ordered LiMg₀.₅Cd₀.₅Bi (P4̄m2), neutral Bi-site vacancy (V(Bi)), 24-atom supercell, referenced to the pure elements / PET-MAD-S 1.6 (machine-learned potential) / defect formation energy 2.77 eV
Sr6PdZn (P-31c) / r2SCAN meta-GGA / unit cell dimension a 7.610 Å / unit cell dimension c 14.56 Å
CsCuSe (Cmcm), (100) surface, 8.2 Å film / r2SCAN meta-GGA / ionization energy 2.71 eV
(001) KGeTe₃ surface (P1̄), film 13.0 angstroms in thickness / HSE06 hybrid DFT / surface energy σ 0.21 J/m2